First-principles data

| Formula | Space group | System | Theory | Mean atomic volume [Å³/atom] |
|---|---|---|---|---|
| HfTi3O8 | Cm | -2% biaxial strain in the (001) plane | r²SCAN | 11.8 |
| CaMn2O3 | Cmmm, orthorhombic | - | HSE | 13.2 |
| ordered Nb0.5Ta0.5SSe | C2/m, monoclinic | - | r2SCAN+D3(BJ) | 20.8 |
| Nb2NiV | Ama2, orthorhombic | +0.8% uniaxial strain along [010] | PET-MAD-S 1.6 (machine-learned potential) | 15.1 |